Computed values

At the r²SCAN level, Ga2Al2As2O9 (No. 55) (at a temperature of 300 K) shows a lattice thermal conductivity along the a axis of 5.9 W m⁻¹ K⁻¹ and a lattice thermal conductivity along the b axis of 6.5 W m⁻¹ K⁻¹.